Calculated properties

Q: What does LDA give for LiW2O4 (space group Fd-3m, No. 227)?
A: The mean density of states in a window of roughly ±0.4 eV centred on EF is 0.397 states/eV per atom.

Q: What does GFN1-xTB (tight binding) give for NbSi6C7 (space group R3m) (+2% biaxial strain in the (0001) plane, other dimensions held)?
A: The mean density of states in a window of roughly ±0.4 eV centred on EF is 0.240 states/eV per atom.

Q: What does r²SCAN+rVV10 give for MgHf2Nb (space group Pmm2)?
A: The mean density of states in a window of roughly ±0.4 eV centred on EF is 0.930 states/eV per atom.

Q: What does LDA (VWN) give for TaMo2N3 (space group P63/mmc, No. 194)?
A: The mean density of states in a window of roughly ±0.4 eV centred on EF is 0.416 states/eV per atom.

Q: What does PBE+D3(BJ) give for Re4S5Se3 (space group Cm, No. 8)?
A: The mean density of states in a window of roughly ±0.4 eV centred on EF is 0.292 states/eV per atom.

Task: estimate the PBE result for Gd2CoGa4Al4 (space group P4/mmm, No. 123).
Answer: mean density of states in a window of roughly ±0.4 eV centred on EF 0.420 states/eV per atom, near-EF spin polarization -19.06 % and maximum spin magnetic moment on a single atom 6.778 μ_B

Q: What does PBEsol give for γ-Ni (FM)?
A: The mean density of states in a window of roughly ±0.4 eV centred on EF is 1.527 states/eV per atom, the near-EF spin polarization is -65.61 % and the maximum spin magnetic moment on a single atom is 0.628 μ_B.
Experimentally, Ni (fcc, Fm-3m) has an ordered moment of 0.6 μB (for Ni, 0 K, neutron diffraction).

Task: estimate the GFN1-xTB (tight binding) result for Si2CGe (space group P3m1, No. 156) (+3% (0001) biaxial strain).
Answer: mean density of states in a window of roughly ±0.4 eV centred on EF 0.044 states/eV per atom, E_strain 18.95 meV per atom and average in-plane stress (tensile positive) 5.917 GPa